Computed values

monoclinic GaTlMg2Li2O6 (C2), -0.75% equibiaxial strain in (001) | HSE06 hybrid DFT | calculated minimum vertical band gap 3.612 eV
Ga2Al4PNAs4 (Cm) | DSH | calculated minimum vertical band gap 1.151 eV
rhombohedral TiLi2Cl6 (R-3) | r²SCAN+D3(BJ)-ATM | calculated minimum vertical band gap 2.458 eV
trigonal ZrHf2S4Se2 (P3m1) | HSE12 | calculated minimum vertical band gap 2.340 eV
monoclinic Sc2Te3 (P2_1/m) | HSE06 hybrid DFT | calculated minimum vertical band gap 1.089 eV
monoclinic RhBr3 (C2/m), external pressure of 4 GPa | HLE17 | calculated minimum vertical band gap 1.532 eV
tetragonal Ca4PTe2Cl (I4/mmm) | HSE06 hybrid DFT | calculated minimum vertical band gap 2.543 eV
hexagonal SnCuLa3Se7 (P6_3), [11-20] axis strained uniaxially by -1.5% | HSE06 hybrid DFT | calculated minimum vertical band gap 2.245 eV
cubic KCsBr2 (Fm-3m) | DD-RSH-CAM | calculated minimum vertical band gap 7.188 eV
monoclinic Zn2Cd2Se3Te (Pm) | HSE06 hybrid DFT | calculated minimum vertical band gap 1.636 eV
cubic GaSbO4 (F-43m) | HSE06 hybrid DFT | calculated minimum vertical band gap 3.929 eV | arithmetic mean of the Voigt and Reuss shear moduli 21.62 GPa | Hill Young's modulus E_H 60.26 GPa | elastic stiffness coefficient c11 108.3 GPa | elastic stiffness coefficient c12 87.13 GPa | elastic stiffness coefficient c44 34.72 GPa
rhombohedral Sr2SeTe (R3m) | DD-PBE0 | calculated minimum vertical band gap 4.047 eV